Computed values

Fe2OBr [P4/mmm] by r2SCAN+rVV10 => formation energy per atom -0.60 eV per atom
MnMg3LiTe5 [C2221] by DFT-PBE => formation energy per atom -0.64 eV per atom
CuNiMn2 [Fm-3m] by DFT-r2SCAN => formation energy per atom -0.13 eV per atom
HgBaSe2 [Amm2] by r2SCAN+rVV10 => formation energy per atom -1.36 eV per atom
TcNa2O3 [C2/m], non-spin-polarized by r2SCAN+rVV10 => formation energy per atom -1.74 eV per atom
Pd3Gd7 [P63mc] by DFT-PBE => formation energy per atom -0.54 eV per atom
SbAsTeS [P21/m] by r2SCAN+rVV10 => formation energy per atom -0.11 eV per atom
TiBa2PoO6 [R3m] by DFT-HSE06 => formation energy per atom -2.47 eV per atom
Li2OH3F3 [Cmc21] by DFT-PBE => formation energy per atom -2.02 eV per atom
SbOCl4 [P1] by r2SCAN+D3 => formation energy per atom -0.85 eV per atom
Mo6HgS8 [P-1] by DFT-r2SCAN => formation energy per atom -0.68 eV per atom
KTe3 [Cmcm] by rev-vdW-DF2 => formation energy per atom -0.38 eV per atom
Cs2TlBiBr6 [C2/m] by DFT-r2SCAN => formation energy per atom -1.38 eV per atom
AgTl2SbS4 [Cc] by r2SCAN+rVV10 => formation energy per atom -0.28 eV per atom
BaPb3I8 [R-3m] by r2SCAN+rVV10 => formation energy per atom -1.03 eV per atom
TiBiLaO6 [P312] by DFT-PBE => formation energy per atom -2.31 eV per atom
gadolinium disulfide (GdS2) [P21/c] by DFT-r2SCAN => formation energy per atom -1.98 eV per atom
FeMnO2 [P-4m2] by r2SCAN+U => formation energy per atom -1.67 eV per atom
ZrYF7 [Cmcm] by DFT-r2SCAN => formation energy per atom -4.18 eV per atom
Ca(OH)2·3H2O [P1] by r2SCAN+D3 => formation energy per atom -1.39 eV per atom
NaRbSe [P63/mmc] by r2SCAN+rVV10 => formation energy per atom -1.25 eV per atom
low-cristobalite AlPO4 [C2221] by r2SCAN0 => formation energy per atom -2.94 eV per atom [measured: AlPO4 (phase not stated): formation enthalpy = -1733.8 kJ/mol (single crystal, 298 K)]
HgHfSe2 [P-3m1] by r2SCAN+rVV10 => formation energy per atom -1.13 eV per atom
GdCBr [C2/m] by r2SCAN+rVV10 => formation energy per atom -1.27 eV per atom
WOI3 [P42/mnm] by r2SCAN+U+rVV10 => formation energy per atom -0.70 eV per atom
Bi2Au3Rb3 [R-3m] by DFT-r2SCAN => formation energy per atom -0.45 eV per atom
GaAlSiO4 [P63] by DFT-r2SCAN => formation energy per atom -2.57 eV per atom
LaRb3Br6 [R3] by r2SCAN0 => formation energy per atom -2.21 eV per atom
Au3SBr [R3m] by HSE06+D3 => formation energy per atom 0.12 eV per atom
Li4PdPt4O12 [C2/c] by DFT-r2SCAN => formation energy per atom -1.11 eV per atom
rhombohedral perovskite mercury titanate [R-3c] by DFT-HSE06 => formation energy per atom -1.94 eV per atom
B28O41Cl2 [C2] by r2SCAN+rVV10 => formation energy per atom -2.50 eV per atom